compound & system & functional & remark & result \\
\hline
gaseous hmds & name: bis(trimethylsilyl)aminyl radical & G0W0@ωB97X-D3(BJ)//ωB97X-D3(BJ) & not checked against measurements & binding energy of occupied level 7 (counted from the highest, with levels of like energy grouped) 11.7 eV; binding energy of occupied level 8 (counted from the highest, with levels of like energy grouped) 12.0 eV; binding energy of occupied level 9 (counted from the highest, with levels of like energy grouped) 12.2 eV; binding energy of occupied level 10 (counted from the highest, with levels of like energy grouped) 13.6 eV; binding energy of occupied level 11 (counted from the highest, with levels of like energy grouped) 13.9 eV; binding energy of occupied level 12 (counted from the highest, with levels of like energy grouped) 14.3 eV \\
gaseous SiHMe2 & name: hydridodimethylsilicon & G0W0@ωB97X-D3(BJ)//ωB97X-D3(BJ) & not checked against measurements & binding energy of occupied level 7 (counted from the highest, with levels of like energy grouped) 15.9 eV; binding energy of occupied level 8 (counted from the highest, with levels of like energy grouped) 16.5 eV; binding energy of occupied level 9 (counted from the highest, with levels of like energy grouped) 22.4 eV; binding energy of occupied level 10 (counted from the highest, with levels of like energy grouped) 22.9 eV \\
gaseous SiPhCl2 & name: dichloro(phenyl)silicon & G0W0@ωB97X-D3(BJ)//ωB97X-D3(BJ) & not checked against measurements & binding energy of occupied level 7 (counted from the highest, with levels of like energy grouped) 12.1 eV; binding energy of occupied level 8 (counted from the highest, with levels of like energy grouped) 12.6 eV; binding energy of occupied level 9 (counted from the highest, with levels of like energy grouped) 12.6 eV; binding energy of occupied level 10 (counted from the highest, with levels of like energy grouped) 12.8 eV; binding energy of occupied level 11 (counted from the highest, with levels of like energy grouped) 13.1 eV; binding energy of occupied level 12 (counted from the highest, with levels of like energy grouped) 14.0 eV \\
gaseous Zr(SH) & name: (sulfanyl)zirconium & G0W0@ωB97X-D3(BJ)//ωB97X-D3(BJ) & not checked against measurements; a ground state's spin is unsure & binding energy of occupied level 7 (counted from the highest, with levels of like energy grouped) 21.1 eV; binding energy of occupied level 8 (counted from the highest, with levels of like energy grouped) 35.2 eV; binding energy of occupied level 9 (counted from the highest, with levels of like energy grouped) 36.7 eV \\